First-principles data

| Crystal | Symmetry | experimental value | Theory | Remark | Formation energy [eV/atom] |
|---|---|---|---|---|---|
| tetragonal NbTiSr$_{2}$O$_{6}$ | #87 | - | r²SCAN+rVV10 | doubtful: it includes the strain energy of another functional's geometry | -3.34 |
| orthorhombic Cd$_{2}$KF$_{5}$ | #71 | - | PBEsol | - | -2.30 |
| rhombohedral SnCu$_{6}$ | #166 | - | r2SCAN | - | 0.06 |
| tetragonal Co$_{2}$ZrSiGe | #107 | - | r2SCAN | - | -0.61 |
| InYZn | P-62m | - | PBEsol | - | -0.48 |
| orthorhombic TaV$_{2}$Ge$_{6}$ | #21 | - | r2SCAN | - | -0.14 |
| monoclinic Co$_{8}$Pt$_{3}$Fe | #10 | - | r2SCAN | doubtful: it includes the strain energy of another functional's geometry | -0.12 |
| hexagonal SnTe | #194 | SnTe (Fm-3m): formation enthalpy = -60.7 kJ/mol (298 K) | PET-MAD-S 1.6 (machine-learned potential) | - | -0.23 |
| triclinic Cd$_{4}$Rb$_{3}$CsO$_{2}$Se$_{4}$ | #1 | - | r2SCAN | - | -1.18 |
| orthorhombic Ni$_{3}$CrSe$_{2}$S$_{2}$ | #35 | - | PBEsol | - | -0.49 |
| MnRh2Al4 | R-3m | - | PET-OMat-S (machine-learned potential) | - | -0.72 |
| rhombohedral Al$_{2}$In$_{4}$P$_{3}$Sb$_{2}$As | #146 | - | vdW-DF2 | - | -0.25 |
| V6NiBi2 | P-62m | - | r2SCAN | - | 0.25 |
| PtCd2Ag2 | Cm | - | PET-OMAD-S (machine-learned potential) | - | -0.14 |
| tetragonal CuAu$_{3}$Sc$_{4}$ | #123 | - | LDA | - | -0.70 |
| SrZn7O8 | P3m1 | - | HSE06 | doubtful: it includes the strain energy of another functional's geometry | -1.65 |
| Ti3N2O | C2/m | - | PBEsol | - | -2.18 |
| tetragonal AlFe$_{2}$Ti | #123 | - | r2SCAN | - | -0.19 |
| monoclinic Pb$_{5}$Mg$_{2}$S$_{5}$Se$_{2}$ | #8 | - | PET-OMat-S (machine-learned potential) | - | -0.75 |
| rhombohedral SrGe$_{2}$P$_{2}$ | #166 | - | BEEF-vdW | doubtful: it includes the strain energy of another functional's geometry | -0.43 |
| orthorhombic ZnMgPb$_{2}$Se$_{4}$ | #47 | - | SevenNet-0 (machine-learned potential) | - | -0.56 |
| tetragonal HfRu$_{2}$Ge$_{2}$ | #139 | - | PBEsol | - | -0.40 |
| gamma′-AlCu$_{3}$ | - | AlCu3 (phase not stated): formation enthalpy = -16.8 kcal/mol (298 K) | vdW-DF | doubtful: it includes the strain energy of another functional's geometry | -0.13 |
| monoclinic V$_{4}$TaZr | #8 | - | r2SCAN | - | 0.00 |